DFT results

Formula, Symmetry, Case, Method, Remark, Result
Si, Fd-3m, "slip by 1/2[1-10] on the (111) plane, on the shuffle plane, electron density ne = 10×10²⁰ /cm³ (free carriers)", HSE06 on r2SCAN geometries, not checked against measurements; the cell has little or no gap, unstable SFE with both in-plane and out-of-plane relaxation 1535 mJ/m²
BeO, P63mc, "slip by 1/3[1-100] on the (0001) plane, glide-set plane", LDA on r2SCAN geometries, not checked against measurements, "unstable stacking energy, atoms relaxed only perpendicular to the fault plane 1863 mJ/m²; GSFE at full slip (normal relaxation only) 65.4 mJ/m²"
GaSb, F-43m, "slip by 1/2[1-10] on the (111) plane, shuffle-type slip, interplanar direction compressed by 3%, energy counted with the work against the fixed normal stress", PBEsol on r2SCAN geometries, not checked against measurements, unstable SFE with both in-plane and out-of-plane relaxation 746 mJ/m²
ZnO, P63mc, "slip by 1/3[-12-10] on the (10-10) plane, for the 1.87 Å interplanar gap, with 10×10²⁰ valence-band holes per cubic centimetre", HSE06 on r2SCAN geometries, not checked against measurements; the cell has little or no gap, "unstable stacking energy, atoms relaxed only perpendicular to the fault plane 1209 mJ/m²"
AlNi, Pm-3m, "slip along [001] on the (110) plane, ε∥ = −2% (biaxial, in-plane, tension positive)", LDA on r2SCAN geometries, not checked against measurements, unstable SFE with both in-plane and out-of-plane relaxation 784 mJ/m²
InP, F-43m, "slip by 1/2[1-10] on the (111) plane, glide-set plane", LDA on r2SCAN geometries, not checked against measurements, "unstable stacking energy, atoms relaxed only perpendicular to the fault plane 3265 mJ/m²"
Zr, P63/mmc, slip by 1/3[1-100] on (0001), RPBE on r2SCAN geometries, not checked against measurements, "unstable stacking energy, atoms relaxed only perpendicular to the fault plane 290 mJ/m²; GSFE at full slip (normal relaxation only) 230 mJ/m²"
Al2O3, R-3c, "slip by 1/3[20-2-1] on the (01-12) plane, d = 1.35 Å between the atomic planes on either side of the cut", LDA on r2SCAN geometries, not checked against measurements, "unstable stacking energy, atoms relaxed only perpendicular to the fault plane 4568 mJ/m²"
GaAs, F-43m, "slip by 1/2[1-10] on the (111) plane, on the shuffle plane, electron density ne = 2×10²⁰ /cm³ (free carriers)", PBEsol on r2SCAN geometries, not checked against measurements, unstable SFE with both in-plane and out-of-plane relaxation 992 mJ/m²
PdCu3, Pm-3m, "slip by 1/2[1-10] on the (111) plane, d = 2.12 Å between the atomic planes on either side of the cut", RPBE on r2SCAN geometries, not checked against measurements, unstable SFE with both in-plane and out-of-plane relaxation 222 mJ/m²
SiC, P63mc, "slip by 1/3[-1100] on the (0001) plane, 4H polytype, glide set, 2% biaxial compressive strain in-plane", LDA on r2SCAN geometries, not checked against measurements, "unstable stacking energy, atoms relaxed only perpendicular to the fault plane 3409 mJ/m²; GSFE at full slip (normal relaxation only) 21.1 mJ/m²"
AuCu3, Pm-3m, "slip by 1/2[1-10] on the (111) plane, glide-plane interlayer distance 2.22 Å, stretched 3% perpendicular to the slip plane, enthalpy at that constant normal stress", r²SCAN, not checked against measurements, "unstable stacking energy, atoms relaxed only perpendicular to the fault plane 379 mJ/m²; position of the unstable stacking fault as a fraction of the slip vector (normal relaxation only) 0.53; maximum restoring stress, relaxation along the plane normal only 4.31 GPa; GSFE at full slip (normal relaxation only) 109 mJ/m²"
Pt, Fm-3m, "slip by 1/6[11-2] on the (111) plane, twinning slip on the layer neighbouring an intrinsic stacking fault", LDA on r2SCAN geometries, not checked against measurements, "γus (normal relaxation only, referenced to perfect crystal) 453 mJ/m²; GSFE at full slip relative to the perfect crystal, out-of-plane relaxation only 338 mJ/m²"
Au, Fm-3m, "slip by 1/6[11-2] on the (111) plane, 3% tensile strain normal to the plane, including the work done against the constant normal stress", RPBE on r2SCAN geometries, not checked against measurements, "unstable stacking energy, atoms relaxed only perpendicular to the fault plane 23.8 mJ/m²; GSFE at full slip (normal relaxation only) 8.9 mJ/m²"
ZnTe, F-43m, "slip by 1/6[11-2] on the (111) plane, glide set, electron-doped to 2×10²⁰ e⁻/cm³", LDA on r2SCAN geometries, not checked against measurements, "unstable stacking energy, atoms relaxed only perpendicular to the fault plane 718 mJ/m²; GSFE at full slip (normal relaxation only) 23.8 mJ/m²"
Ge, Fd-3m, "slip by 1/2[1-10] on the (111) plane, on the shuffle plane, electron density ne = 2×10²⁰ /cm³ (free carriers)", HSE06 on r2SCAN geometries, not checked against measurements; the cell has little or no gap, "unstable stacking energy, atoms relaxed only perpendicular to the fault plane 1518 mJ/m²"